Computed values

DFT-PBEsol run on V2Ir3Ga (P4/mmm) finished: enthalpy of formation = -0.49 eV per atom
DFT-r2SCAN run on YCo2Ag (P4/mmm, No. 123) (remark: doubtful: it relaxed to a cell whose proportions differ from the given one's by over 8%) finished: enthalpy of formation = 0.19 eV per atom